Calculated properties

one excess Ti atom in hydrogenated a-SiN at 20 at.% H, mean over cells' lowest sites by PBEsol on r²SCAN geometries (remark: not checked against measurements; the glass is a bond-switching model; this method may prefer other sites) => ε(+/0) − Ev 1.99 eV
monoclinic indium gallium zinc oxide (P2/m), v_Ga-W_In complex, with its cations ordered, on the In site with 6 O neighbours at a mean 2.19 Å, net spin 0 μB at charge 0 and 1 μB at charge -1, in a metastable form at charge 0 by HSE06 (remark: the same atoms are lower as another defect) => ε(0/-) − Ev 2.86 eV, Ec − ε(0/-) 0.16 eV
H-adatom-decorated Mn_Mo in isolated 1L 2H-MoSe₂ by rev-vdW-DF2 (remark: the same atoms are lower as another defect; its spin or shape changed in this method; such values missed their lab check) => ε(+/0) − Ev 0.36 eV, Ec − ε(+/0) 1.14 eV, ε(+1/0) − E_vac -5.18 eV
ordered Hf₀.₅Zr₀.₅O₂ (P2₁), Au_Hf defect, an ordered alloy by DD-RSH-CAM (remark: spin-orbit coupling matters here, and is left out; less sure for a partly filled d or f shell) => ε(+/0) − Ev 1.75 eV, Ec − ε(+/0) 4.97 eV, ε(0/-) − Ev 2.13 eV, Ec − ε(0/-) 4.59 eV, ε(-/2-) − Ev 3.35 eV, Ec − ε(-/2-) 3.37 eV
interstitial Ir atom in phosphosilicate glass with P/Si ratio 1/8, mean over cells' lowest sites by r2SCAN (remark: not checked against measurements; the glass is a bond-switching model) => ε(2+/+) − Ev 1.34 eV, ε(+/0) − Ev 1.87 eV, ε(0/-) − Ev 4.19 eV
tetragonal PbTiO3 (P4mm), Rh on Ti's site by r²SCAN with HSE06 band edges (remark: less sure for a partly filled d or f shell; a charge may not be stable; a lower state may be missing; the host's gap is unsure) => ε(2-/3-) − Ev 2.80 eV, Ec − ε(2-/3-) 0.25 eV
tetragonal strontium titanium oxide (I4/mcm), Cd_Ti defect, net spin 1 μB at charge +1 and 0 μB at charge 0, in a metastable form at charge 0 by HISS (remark: depends on the cell's size; the host itself traps this carrier about as well; may include a distortion of the host itself; this method missed its lab check) => ε(+/0) − Ev 0.82 eV, Ec − ε(+/0) 3.24 eV
cristobalite-like germanium(IV) selenide (I4̄2d), Wᵢ defect by G0W0@r²SCAN + r²SCAN+rVV10 relaxation energies (remark: a lower state may be missing; spin-orbit coupling matters here, and is left out; less sure for a partly filled d or f shell; a charge may not be stable; not converged with the cell's size; not checked against measurements) => ε(0/-) − Ev 1.94 eV, ε(3-/4-) − Ev 2.50 eV
cubic Y2O3 (Ia-3), Al on Y's site next to Hf on Y's site, in its lowest form at each charge by r2SCAN (remark: not checked against measurements) => ε(+/0) − Ev 4.24 eV, ∂(ε(+1/0) − E_VBM)/∂P 16 meV/GPa, pressure derivative of the (+1/0) level depth below the conduction-band minimum 11 meV/GPa
cubic gallium monoarsenide, Rh_Ga defect, net spin 1 μB at charge +1 and 2 μB at charge 0 by HISS (remark: the spin is unsure; this method missed its lab check) => ε(+/0) − Ev 0.36 eV, Ec − ε(+/0) 1.36 eV
α-quartz silicon(IV) oxide, Tc_Si defect, net spin 4 μB at charge -1 and 3 μB at charge -2 by HISS (remark: this method missed its lab check) => ε(-/2-) − Ev 7.96 eV, Ec − ε(-/2-) 1.01 eV
cubic ordered Ga₀.₂₅Al₀.₇₅P (P4̄3m), Ptᵢ defect, an ordered alloy by HSE06 (remark: a lower state may be missing; spin-orbit coupling matters here, and is left out; less sure for a partly filled d or f shell; a charge may not be stable; this method missed its lab check) => ε(2+/+) − Ev 0.07 eV, Ec − ε(2+/+) 2.23 eV
monoclinic Al₇BN₈ (Cm), Pt_B defect, an ordered alloy by r²SCAN with HSE06 band edges (remark: spin-orbit coupling matters here, and is left out; less sure for a partly filled d or f shell; the host's gap may be too narrow) => ε(-/2-) − Ev 3.21 eV, Ec − ε(-/2-) 1.87 eV, ε(2-/3-) − Ev 4.00 eV, Ec − ε(2-/3-) 1.09 eV
β-gallia (C2/m), Ti_Ga-Be_Ga complex, in its lowest form at each charge by r2SCAN (remark: its two charges lie on unlike sites or axes; one charge would lose its carrier to a band; not checked against measurements) => ε(+/0) − Ev -0.13 eV, ∂(ε(+1/0) − E_VBM)/∂P -3 meV/GPa, pressure derivative of the (+1/0) level depth below the conduction-band minimum 48 meV/GPa
triclinic ordered GeSe₀.₂₅S₀.₇₅ (P1̄), Taᵢ defect, an ordered alloy by HSE06 (remark: a lower state may be missing; spin-orbit coupling matters here, and is left out; less sure for a partly filled d or f shell; this method missed its lab check) => ε(4+/3+) − Ev 0.31 eV, Ec − ε(4+/3+) 1.32 eV, ε(3+/0) − Ev 0.88 eV, Ec − ε(3+/0) 0.75 eV, ε(0/-) − Ev 0.97 eV, Ec − ε(0/-) 0.67 eV
zinc blende ZnS, Ti_Zn defect, in its lowest form at each charge by HSE06 (remark: not checked against measurements) => ε(+/0) − Ev 1.88 eV, ∂(ε(+1/0) − E_VBM)/∂P -5 meV/GPa, pressure derivative of the (+1/0) level depth below the conduction-band minimum 68 meV/GPa